Task: estimate the PBE+D3 result for GaBAs2 (R3m, rhombohedral) (under biaxial strain of +2% in the (10-10) plane) (remark: without LO-TO splitting).
Answer: ω_max(Γ) 605 cm-1

Q: What does r2SCAN give for CoSn2As2O10 (P21/c)?
A: The largest atomic spin magnetic moment is 2.700 Bohr magnetons.